Calculated properties

Formula; Symmetry; System; Method; Density of states within about 0.2 eV of the Fermi energy [states/eV per atom]
lithium gold antimonide Li2AuSb; No. 216; with the lattice vectors of Li2AgSb; PBEsol; 0.084